First-principles data

According to SOGGA, ordered Ag2In0.5Ga2.5 in Cm, monoclinic has a ΔHf of 0.03 eV per atom. At the MACE-MPA-0+D3(BJ) (machine-learned potential) level, GeLaTe3 in P-31m, trigonal shows a ΔHf of -0.72 eV per atom. At the DFT-PBEsol level, Lu2O5Sr2 in P4/mmm, tetragonal shows a ΔHf of -3.10 eV per atom. According to DFT-PBEsol, LiAlPb2O6 in R3 has a ΔHf of -1.65 eV per atom. According to BEEF-vdW, GaPtSr in P2_13, cubic has a ΔHf of -0.83 eV per atom. At the DFT (LDA) level, P4Pb2SiSn in I-4, tetragonal (remark: doubtful: it relaxed to a cell whose proportions differ from the given one's by over 8%) shows a ΔHf of 0.09 eV per atom. According to PET-OMat-S (machine-learned potential), Y4SiSe3 in I4/mmm has a ΔHf of -1.62 eV per atom. At the optB88-vdW level, CuSc3 in Pm-3m, cubic shows a ΔHf of 0.01 eV per atom. According to hybrid DFT (HSE06), CScTeY in P6_3mc, hexagonal has a ΔHf of -1.04 eV per atom. Experiment gives MgMoO4 (C2/m) a formation enthalpy of -329.9 kcal/mol, or -2.384 eV/atom (298 K). At the LAK level, MgMoO4 in P4/nbm, tetragonal (remark: doubtful: it includes the strain energy of another functional's geometry) shows a ΔHf of -2.50 eV per atom. According to DFT (LDA), Al4PtSc2Si2 in I4/mmm, tetragonal (remark: doubtful: it includes the strain energy of another functional's geometry) has a ΔHf of -0.69 eV per atom. According to DFT-PBEsol, Cr4MoZn in F-43m, cubic has a ΔHf of 0.11 eV per atom. According to hybrid DFT (HSE06), CaO5Sn2 in C2/c, monoclinic has a ΔHf of -2.00 eV per atom. At the DFT-PBEsol level, AgAlTe2 in Pna2_1, orthorhombic shows a ΔHf of -0.29 eV per atom. At the DFT (LDA) level, As2CoRe in P6_3/mmc, hexagonal shows a ΔHf of 0.02 eV per atom. According to hybrid DFT (HSE06), YSc2As3 in I4/mmm (remark: doubtful: it includes the strain energy of another functional's geometry) has a ΔHf of -1.65 eV per atom. According to DFT-PBEsol, As4Hg2PbSi in I-42m, tetragonal has a ΔHf of 0.09 eV per atom. According to PET-OMAD-S+D3(BJ) (machine-learned potential), MgS3SeZn3 in Cm, monoclinic has a ΔHf of -0.94 eV per atom. According to r2SCAN-L, BeMg6Te7 in R3, rhombohedral has a ΔHf of -0.91 eV per atom. At the DFT (r2SCAN) level, AuCu4In3 in P3m1 shows a ΔHf of 0.18 eV per atom. According to PET-OMAD-S+D3(BJ) (machine-learned potential), Ga5PAs2Sb2 in I-4m2 has a ΔHf of -0.17 eV per atom. According to AM05, Au4In3Y2 in P-3m1, trigonal (remark: doubtful: it includes the strain energy of another functional's geometry) has a ΔHf of -0.60 eV per atom. According to MACE-MPA-0 (machine-learned potential), Al5CoCu4 in C2/m, monoclinic has a ΔHf of -0.27 eV per atom. At the RPA@r2SCAN level, CoMn3 in P6_3/mmc, hexagonal shows a ΔHf of 0.00 eV per atom.